Simulation summary

Pd₄LaSe₂ [P4₂/mnm, No. 136] by TM -> density of states within about 0.4 eV of the Fermi level 0.494 states/eV per atom
B11 AuTi [P4/nmm, No. 129], Li substitutional on Ti (Li_Ti), on 1 of 16 sublattice sites by r²SCAN+SOC -> density of states within about 0.4 eV of the Fermi level 0.659 states/eV per atom
Sc2Co3Al [R-3m] by optB86b-vdW -> density of states within about 0.4 eV of the Fermi level 1.239 states/eV per atom
Au₄GeBi₂ [P2₁/m, No. 11], neutral Ge interstitial (Geᵢ), supercell of 28 atoms by PBEsol -> density of states within about 0.4 eV of the Fermi level 0.384 states/eV per atom
Ni₄GdGe [Cmmm, No. 65] by HSE06 -> density of states within about 0.4 eV of the Fermi level 0.405 states/eV per atom, spin polarisation near the Fermi level 6.31 %, largest spin moment on one atom 7.158 μB
MgSrBa₂ [P4mm, No. 99], neutral vacant Ba site (Va_Ba) (12-fold site), supercell of 32 atoms by HSE06 -> density of states within about 0.4 eV of the Fermi level 1.127 states/eV per atom
Rh₃P₂ [C222, No. 21], S substitutional on P (S_P), on 1 of 12 sublattice sites by PBEsol (remark: doubtful: it relaxed to a cell whose proportions differ from the given one's by over 8%) -> density of states within about 0.4 eV of the Fermi level 0.520 states/eV per atom
Mg₂SrBaSi₂ [P4mm, No. 99], P substitutional on Si (P_Si) (site 2 of 2), on 1 of 16 sublattice sites by r2SCAN (remark: doubtful) -> density of states within about 0.4 eV of the Fermi level 0.201 states/eV per atom
Cu₃Ag₄ [I4mm, No. 107], neutral vacant Ag site (Va_Ag) (next to 8 Ag and 5 Cu), supercell of 35 atoms by PBEsol -> density of states within about 0.4 eV of the Fermi level 0.286 states/eV per atom
NbTi₅CN₅ [P3m1, No. 156], neutral antisite C on the N sublattice (C_N) (site 1 of 5), supercell of 48 atoms by HSE06 (remark: doubtful: the k-mesh, or the interpolation on it, may be too coarse) -> density of states within about 0.4 eV of the Fermi level 0.283 states/eV per atom
GaCu₂AgS₄ [Pmn2₁, No. 31] by r2SCAN -> density of states within about 0.4 eV of the Fermi level 0.649 states/eV per atom
Cu₅SbAs₂Se₈ [P1, No. 1], far configuration by LDA -> density of states within about 0.4 eV of the Fermi level 0.445 states/eV per atom
Sc8P3S4O [R-3m], As substituting for P, 1 in 6 by r2SCAN -> density of states within about 0.4 eV of the Fermi level 0.400 states/eV per atom
Mn₂TiS₆ [P-3m1, No. 164] by LDA -> density of states within about 0.4 eV of the Fermi level 0.426 states/eV per atom, spin polarisation near the Fermi level -30.91 %, largest spin moment on one atom 2.902 μB
Ca2Cu4SiGe [P-3m1], Li substituting for Cu (next to 3 Cu and 3 Si), 1 in 16 by PBEsol -> density of states within about 0.4 eV of the Fermi level 0.384 states/eV per atom
La6NbO12 [R-3] by r2SCAN -> density of states within about 0.4 eV of the Fermi level 0.863 states/eV per atom